Simulation summary

Within r2SCAN+rVV10, TiCl4 adsorbed on amorphous Al2O3 with 7.2 OH per nm² (1.11 nm² cell) (remark: one patch of a glass that a learned potential made; the slab has a lower form) is found to have an adsorption-induced dipole moment per cell, positive if its positive end points away from the surface of -0.45 e Å, a zero-point energy correction to the adsorption energy of 0.05 eV and a harmonic adsorption entropy at 250 °C and 1 bar of -188 J/(mol K).